Calculated properties

Task: estimate the r2SCAN meta-GGA result for Na₂GeTeO₆ [No. 163].
Answer: ΔHf -1.69 eV per atom

Q: What does r2SCAN meta-GGA give for MgAgAs-type BiNiPr?
A: The ΔHf is -0.72 eV per atom.

Q: What does r2SCAN meta-GGA give for Zn₇Hf₆ [No. 166]?
A: The ΔHf is -0.26 eV per atom.

Q: What does r2SCAN meta-GGA give for RhZr₃₆Ge₁₇N₁₈ [No. 187]?
A: The ΔHf is -1.27 eV per atom.

Q: What does DFT (PBEsol) give for Zr5Sb3Se [P63/mcm]?
A: The ΔHf is -0.94 eV per atom.

Task: estimate the r²SCANh result for BeZn₁₅Ba₈O₂₄ [No. 42].
Answer: ΔHf -2.08 eV per atom

Task: estimate the DFT (PBEsol) result for Cd₄Au₂K [No. 136].
Answer: ΔHf -0.21 eV per atom

Task: estimate the r2SCAN meta-GGA result for Al₂NiCo [No. 123].
Answer: ΔHf -0.61 eV per atom

Q: What does r2SCAN meta-GGA give for Ga₂InAu₂ [No. 194]?
A: The ΔHf is -0.26 eV per atom.

Q: What does r2SCAN meta-GGA give for Ni8As [I4/mmm]?
A: The ΔHf is -0.04 eV per atom.

Q: What does vdW-DF3-opt2 give for AlYC [No. 63]?
A: The ΔHf is -0.31 eV per atom.

Q: What does r²SCAN+U give for MoCrBa₂O₆ [No. 139]?
A: The ΔHf is -2.70 eV per atom.

Task: estimate the r²SCAN+rVV10 result for Sn₂SeS [No. 31].
Answer: ΔHf -0.49 eV per atom

Q: What does r2SCAN meta-GGA give for BeZr₃O [No. 63]?
A: The ΔHf is -1.27 eV per atom.

Task: estimate the r²SCAN+rVV10 result for Zn₂CaTe₃ [No. 9].
Answer: ΔHf -0.83 eV per atom

Task: estimate the r2SCAN meta-GGA result for Sr2GaIrO6 [C2/m].
Answer: ΔHf -2.14 eV per atom

Task: estimate the r2SCAN meta-GGA result for Li2ZnF4 [P4122].
Answer: ΔHf -2.92 eV per atom

Task: estimate the r²SCAN+rVV10 result for ScBiS₂ [No. 15].
Answer: ΔHf -1.44 eV per atom

Task: estimate the r2SCAN meta-GGA result for Hf5C4N [Immm].
Answer: ΔHf -1.30 eV per atom

Task: estimate the r2SCAN meta-GGA result for ZrMg₄ [No. 12].
Answer: ΔHf 0.03 eV per atom

Task: estimate the r2SCAN meta-GGA result for BaCaO2 [Pnma].
Answer: ΔHf -2.93 eV per atom

Q: What does r²SCAN+U+rVV10 give for MoBr₂Cl [No. 59]?
A: The ΔHf is -0.99 eV per atom.

Task: estimate the r2SCAN meta-GGA result for Fe₂Y₃Si₃ [No. 63].
Answer: ΔHf -0.64 eV per atom

Q: What does r2SCAN meta-GGA give for ZrTi2Sn [Cmcm] (no spin)?
A: The ΔHf is -0.37 eV per atom.

Task: estimate the r2SCAN meta-GGA result for VBa₂Se₄ [No. 62].
Answer: ΔHf -1.73 eV per atom

Task: estimate the r2SCAN meta-GGA result for Rh₂YGe₂ [No. 139].
Answer: ΔHf -0.96 eV per atom

Q: What does r²SCAN+rVV10 give for BiNi₃La₃ [No. 176]?
A: The ΔHf is -0.55 eV per atom.

Task: estimate the r²SCAN+U result for GeMoO₂ [No. 13].
Answer: ΔHf -1.35 eV per atom

Q: What does r2SCAN meta-GGA give for Ca2GaSnN [P21/m]?
A: The ΔHf is -0.78 eV per atom.

Q: What does r2SCAN meta-GGA give for Al₂Cu₂TeSe₃ [No. 5]?
A: The ΔHf is -0.66 eV per atom.

Task: estimate the HSE06 hybrid DFT result for LaKS₂ [No. 166].
Answer: ΔHf -2.11 eV per atom

Task: estimate the r2SCAN meta-GGA result for Rh₃Se₈ [No. 148].
Answer: ΔHf -0.46 eV per atom